Simulation summary

Si(100)-(2×1) with the dangling bond of every dimer atom saturated by one H, surface Si atom (bonded to 3 Si, and to O of the adsorbate; level with the adsorbate-free surface's top heavy atom) beside reacted hexafluoroacetylacetone (enol) (turned into C5H3F6O2 (with H from the slab, on Si)), θ = 0.85 nm⁻² by r2SCAN on r2SCAN+rVV10 geometries (remark: other products may be lower) => Q_Bader of Si (ground state) 0.72 e, Bader charge of Si with the core hole (hole charge included) -0.30 e
4H-SiC (space group P6₃mc, No. 186), V_{C}–F_{C} complex, 4H, q = +3, sites: C (4 Si at 1.89 Å) and C (4 Si at 1.88–1.90 Å) by r²SCAN (remark: the vacancy's electrons may be shared out unevenly) => Bader effective charge of an individual Si atom at a distance of 3.2 Å from the defect center 2.72 e, Bader effective charge of an individual Si atom at a distance of 3.3 Å from the defect center 2.68 e, Bader effective charge of an individual C atom at a distance of 3.4 Å from the defect center -2.71 e, Bader effective charge of an individual Si atom at a distance of 3.5 Å from the defect center 2.18 e, Bader effective charge of an individual C atom at a distance of 3.8 Å from the defect center -2.73 e, average Bader charge of 2 C atoms 4.4 Å from the defect center -2.73 e